| Formula | Functional | Remark | Result |
|---|---|---|---|
| single Ge-for-Si substitution in the top atomic layer of the Si-terminated (112) facet of tetragonal-phase MoSi₂ | BEEF-vdW on rescaled rev-vdW-DF2 geometries | the same calculation in rev-vdW-DF2 missed its lab check on pure metals | Ge_Si defect formation energy with chemical potentials from solid Ge and solid Si -0.21 eV; seg. energy (ref. like site at depth 4.4 Å, negative favors this site) -0.90 eV |
| Zr in place of one Rh atom 2.2 Å below the Rh(111) surface | BEEF-vdW on rescaled rev-vdW-DF2 geometries | the same calculation in rev-vdW-DF2 missed its lab check on pure metals | Zr_Rh defect formation energy with chemical potentials from solid Zr and solid Rh -2.74 eV; seg. energy (ref. like site at depth 4.3 Å, negative favors this site) -0.55 eV |